Computed values

At the LDA on r2SCAN+rVV10 geometries level, a Pca2_1 Hf0.5Zr0.5O2 (100) slab in vacuum (6 cation layers) (polar axis c, Hf and Zr in alternate planes, with 1 × (O replaced by 2 Cl) on each face per 26 Å² cell) (remark: not checked against measurements; the bare film is only metastable) shows a reaction energy ΔEr of the pristine film with HCl, releasing H2O, per O replaced by 2 Cl (negative if favourable) of -1.355 eV.